Calculated properties

When the (11-20) surface of BaCdOPo in P63mc (4.5 Å film) is calculated with GGA-PBEsol, the surface energy is 0.3 J/m². When the (110) surface of Ge3Te4 in C2/m (11.4 Å film) is calculated with HSE (remark: doubtful: it includes the strain energy of another functional's geometry), the surface energy is 0.1 J/m². When the (100) surface of In5GaAs2Sb4 in C2 (20.1 Å film) is calculated with GGA-PBEsol, the surface energy is 0.5 J/m². When the (11-20) surface plane of hexagonal ZrCuGa intermetallic in #187 (10.4 Å thick layer) is calculated with HISS (remark: doubtful: it includes the strain energy of another functional's geometry), the surface energy is 2.1 J/m².